According to DFT-PBEsol, tetragonal SnCo2Rh [P4/mmm] has a longitudinal speed of sound in a polycrystal of 5.186 km/s, a transverse speed of sound in a polycrystal of 2.528 km/s and an elastic Debye temperature of 355.6 K.

According to DFT-PBEsol, monoclinic MnCa2N2 [C2/m] (remark: not the ground state) has a net magnetic moment of 0.20 μB/atom.

According to DFT-PBEsol, orthorhombic NbTi2CN2 [Imm2] has a volume of 9.9 Å³/atom.

At the DFT-HSE06 level, Pt2Al [I4/mmm] shows a density of states within about 0.2 eV of the Fermi level of 0.292 states/eV per atom and a mean Fermi velocity of 9.976 10⁵ m/s.

According to DFT-HSE06, rhombohedral BiSrBaAsO6 [R3] has a volume of 14.0 Å³/atom.

According to DFT (LDA), rhombohedral CaLi2Na2P2 [R-3m] (-1.6% [1-100] uniaxial strain) has a volume of 18.3 Å³/atom.

According to WC, rock-salt ZrN [Fm-3m] (+6.75% shear strain between [001] and [110]) has a density of states within about 0.2 eV of the Fermi level of 0.321 states/eV per atom and a mean Fermi velocity of 10.04 10⁵ m/s.

According to DFT-HSE06, AlB2-type vanadium diboride (+1.5% [0001] uniaxial strain) has a lowest optical phonon at the zone centre (negative if imaginary) of 484.4 cm⁻¹.

According to DFT-r2SCAN, Mn3HgSe2Te2 [P3m1] (remark: not the ground state) has a net magnetic moment of 1.88 μB/atom.

At the DFT-r2SCAN level, monoclinic In2TlCsI4 [P2/m] (-0.5% [010] uniaxial strain) shows a volume of 46.8 Å³/atom.

At the DFT-PBEsol level, orthorhombic calcium peroxide [Immm] (external pressure of 5 GPa) (remark: without LO-TO splitting) shows a highest zone-center phonon frequency of 928 cm-1.

At the DFT-r2SCAN level, rhombohedral MnCaSiCO6 [R3] shows a volume of 12.0 Å³/atom.

According to r2SCAN+rVV10, rhombohedral CoI3 [R-3] (external pressure of 1.5 GPa) has a lowest optical phonon at the zone centre (negative if imaginary) of 66.85 cm⁻¹.

According to rVV10, hexagonal vanadium diselenide [P6_3mc] (with the lattice vectors of VS2) (remark: without LO-TO splitting) has a highest zone-center phonon frequency of 370 cm-1.

At the DFT-r2SCAN level, tetragonal Cu2AuSbS4 [I-42m] (+1% [001] uniaxial strain) shows a calculated band gap of 0.00 eV.

According to DFT (LDA), ZrTi2PdO [I4/mcm] has a calculated band gap of 0.00 eV.